Computed values

thermal Ru ALD (Ru(acac)2(CO)2 + H2) on Ru(0001), doses: 10 Pa for 2 s then 100 Pa for 10 s, with 5 s purges, acac: acetylacetonate by a mean-field microkinetic model on rev-vdW-DF2 (worse than guessing on published processes) (remark: this model missed its lab check; the model has no sink for the precursor's carbon, so any that stays limits growth; self-limited growth, with solid C favoured) => net growth per cycle (GPC) of Ru at 200 °C 0.37 atoms/nm², net growth per cycle (GPC) of Ru at 300 °C 0.69 atoms/nm², net growth per cycle (GPC) of Ru at 400 °C 1.1 atoms/nm²